{"formula": "Ni(CO)4 adsorbed on Ni-terminated δ-Ni2Si(100) (axes b < a < c) precovered with 22.9 Ni per nm²", "case": "surface cell area 1.05 nm²", "xc": "rev-vdW-DF2", "remark": "it may split as it lands", "shortest bond from adsorbate Ni to surface Ni [Å]": 2.33, "shortest bond from adsorbate C to surface Ni [Å]": 1.86, "shortest bond from adsorbate O to surface Ni [Å]": 2.02, "longest Ni-C bond length within the adsorbate [Å]": 2.07, "longest C-O bond length within the adsorbate [Å]": 1.23}